DFT results

With sX-LDA, we obtain for Ba2LuBiO6 (C2/m) (remark: doubtful: it includes the strain energy of another functional's geometry) a total energy with respect to the R-3 structure of -0.06 meV per atom.
Calculations on trigonal MgAgCl3 (P-31m) with PBE0 (remark: doubtful: it includes the strain energy of another functional's geometry) yield a total energy with respect to the R-3 structure of 17.00 meV per atom.
With RPA@r2SCAN, we obtain for CaMnF6 (P312) a total energy with respect to the R-3 structure of 3.96 meV per atom.
Calculations on orthorhombic SrB2S4 (Cccm) with rSCAN (remark: doubtful: it includes the strain energy of another functional's geometry) yield a total energy with respect to the R-3 structure of -8.16 meV per atom.